DFT results

According to r2SCAN+rVV10, a surface Ga atom (bonded to 5 O; 1.7 Å below the adsorbate-free surface's top heavy atom) beside reacted AlEt3 (split into C4H10Al (on Ga and O) and C2H5 (on Ga)) on pristine β-Ga2O3(010) (coverage = 0.73/nm2) (remark: the surface is metastable, as it has a lower form; other products may be lower) has a shortest bond length Ga-O of 1.83 Å and a longest bond length Ga-O of 2.12 Å.